Computed values

Q: What does PBEsol give for coherently strained Ni on Rh(110) (remark: the same calculation in r2SCAN+rVV10 missed its lab check on wetting)?
A: The energy per atom to add monolayer 1 from the unstrained bulk metal (negative if it wets) is -0.08 eV, the energy per atom to add monolayer 2 from the unstrained bulk metal is 0.25 eV, the change in surface energy from the first monolayer, against the bulk metal is -0.13 J/m², the binding energy per atom of the first monolayer against free atoms (positive if bound) is 5.54 eV and the energy per atom to bury the first monolayer under the substrate's top layer is 0.33 eV.

Q: What does transition-state theory on rev-vdW-DF2//r2SCAN+rVV10 give for ZrCl4 adsorbed on amorphous SiO2 surface with an OH density of 4.1 nm⁻² (1.45 nm² cell) (remark: not checked against measurements; one patch of a glass that a learned potential made; the slab has a lower form)?
A: The Arrhenius activation energy of molecular desorption (250 °C) is 0.93 eV, the log10 of the rate constant of molecular desorption in s⁻¹ (150 °C) is 6.3, the log10 of the rate constant of molecular desorption in s⁻¹ (250 °C) is 8.4, the log10 of the rate constant of molecular desorption in s⁻¹ (350 °C) is 9.9 and the log10 of the rate constant of molecular desorption in s⁻¹ (450 °C) is 10.9.